Calculated properties

tetragonal AgAlO2 (silver aluminum oxide) [I-42d, No. 122] by PBE → calculated density 5.29 g cm⁻³, signed distance to the hull of all other phases (positive above) 79 meV atom⁻¹, E_coh per atom 4.91 eV per atom
hexagonal K2Na2O(O2) [P-6m2, No. 187] by HSE06 → calculated smallest valence-to-conduction band separation at the same k-point 3.47 eV, calculated density 2.51 g cm⁻³
Rb2AgPS4 [P-1] by r2SCAN+rVV10 → heat of formation -0.90 eV per atom
monoclinic Li5InO4 (lithium indium oxide) [C2, No. 5] by r2SCAN → heat of formation -1.90 eV per atom
orthorhombic LiCuVO4 (lithium copper vanadium oxide) [Imma, No. 74], element: Li by r2SCAN+U → average Li binding energy 4.37 eV per atom, average open-circuit voltage (OCV) for full lithium removal 4.37 V, ΔV/V0 on Li insertion (V0 = volume of the Li-free host) 8.8 %, energy above competing phases after complete Li removal 76 meV atom⁻¹, mean Li extraction potential from full to zero Li content 4.37 V
trigonal TlCoMn2O6 (thallium cobalt manganese oxide) [P-31m, No. 162] by r2SCAN → calculated density 5.67 g cm⁻³, E_coh per atom 4.73 eV per atom
rhombohedral NbBe3 intermetallic [R-3m, No. 166] by PBE → total magnetic moment per atom 0.00 μB/atom
cubic MnPdBi intermetallic [F-43m, No. 216] by r2SCAN+rVV10 → heat of formation -0.28 eV per atom